Simulation summary

| Formula | Symmetry | Method | Computed bandgap [eV] | expt. |
|---|---|---|---|---|
| monoclinic HfBr4 | #13 | r2SCAN+rVV10 | 3.43 | - |
| monoclinic RbLiHfSe3 | #11 | HSE06 | 1.90 | - |
| La2SiCl2 | R-3m | HSE06 | 0.61 | - |
| Ni2PdPt8 | C2/m | HSE06 | 0.00 | - |
| monoclinic RbK2In3I6 | #12 | r2SCAN+rVV10 | 2.72 | - |
| orthorhombic IrSn2 | #64 | r2SCAN | 0.00 | IrSn2 (Fm-3m): band gap 0 eV (a metal, no gap) |
| tetragonal Fr4VS4 | #137 | r2SCAN+rVV10 | 0.27 | - |
| tetragonal AlNbVO6 | #102 | HSE06 | 3.01 | - |